First-principles data

We ran DFT-r2SCAN on a neutral Sb vacancy defect (9-fold site) in Ga1 Sb3 Zr2 (P$\bar{4}$m2) (24 atoms/cell) and found that its mean outward shift of the defect site's first shell of neighbours is 0.019 Å and its largest shift of a host atom is 0.091 Å.

When neutral antisite W on the Se sublattice (site 1 of 4) in Nb1 Re1 Se8 W2 (Imm2) (24 atoms/cell) is calculated with r²SCAN+rVV10, the mean outward shift of the defect site's first shell of neighbours is -0.169 Å and the largest shift of a host atom is 0.308 Å.

We ran DFT-r2SCAN on neutral antisite Se on the Cu sublattice (site 2 of 3) in Cu6 Mn1 Se8 W1 (P$\bar{4}$m2) (32 atoms/cell) and found that its mean outward shift of the defect site's first shell of neighbours is 0.327 Å and its largest shift of a host atom is 0.453 Å.

When a neutral O vacancy defect (site 2 of 5) in Ba1 Na1 O7 Sc1 Si2 (P2$_1$/m) (24 atoms/cell) is calculated with DFT-HSE06, the mean outward shift of the defect site's first shell of neighbours is -0.125 Å and the largest shift of a host atom is 0.193 Å.